Simulation summary

Ca5Si3/SiGe (110) metal-semiconductor junction / r2SCAN with HSE06 band edges / electron barrier: 0.743 eV / hole barrier: 0.291 eV
fcc Cu (111) contact on hexagonal ZnS (0001)A / r2SCAN+rVV10 with HSE06 band edges (remark: this method failed a lab check: a barrier's change between two metals on one substrate) / electron barrier: 1.80 eV / hole barrier: 1.64 eV [measured: Cu on ZnS: Schottky barrier for electrons 1.75 eV (298 K, vacuum-cleaved surface, photoresponse)]
face-centered cubic Pd (111) contact on hexagonal MoS2 (0001) / r2SCAN+rVV10 with HSE06 band edges (remark: this method failed a lab check: a barrier's change between two metals on one substrate) / electron barrier: 0.841 eV / hole barrier: 0.606 eV [measured: Pd on MoS2: Schottky barrier for electrons 0.23 eV (3 nm thick flake, transistor transfer characteristics), Schottky barrier for holes 0.95 eV (3 nm thick flake, FET transfer characteristics)]
3C-Ag (111) contact on hexagonal GaN (11-20) / r2SCAN+rVV10 with HSE06 band edges (remark: this method failed a lab check: a barrier's change between two metals on one substrate) / electron barrier: 1.07 eV / hole barrier: 2.12 eV [measured: Ag on GaN: Schottky barrier for electrons 0.9 eV ((0001) face, laterally homogeneous, image-force corrected, I/V)]
HfGe2/GaAs (110) metal-semiconductor junction / r2SCAN with HSE06 band edges (remark: this method failed a lab check: a barrier's change between two contacts on one III–V crystal; this method failed a lab check: a barrier's change between two nitrides or other such compounds on Si or Ge) / electron barrier: 0.534 eV / hole barrier: 0.691 eV
monoclinic Pt6Si5 (001) contact on cubic ZrO2 (111) / r2SCAN+rVV10 with HSE06 band edges (remark: this method failed a lab check: a barrier's change between two metals on one substrate) / electron barrier: 1.81 eV / hole barrier: 3.19 eV
monolayer ZrS3 on Ca2N / r2SCAN+rVV10 with HSE06 band edges (remark: the sheet didn't stay whole; this method failed a lab check: a barrier's change between two contacts, against spectra) / electron barrier: 0.418 eV / hole barrier: 1.61 eV
hexagonal NiAs (10-10) contact on tetragonal SnO2 (101) / r2SCAN+rVV10 with HSE06 band edges (remark: this method failed a lab check: a barrier's change between two metals on one substrate) / electron barrier: -0.0350 eV / hole barrier: 2.89 eV